Simulation summary

When substitutional Co on the Ru site (Co_{Ru}) in RuAgO4 (C2/c) (1 of 4 replaced) is calculated with r2SCAN (remark: doubtful), the ΔE_sub is 2.14 eV.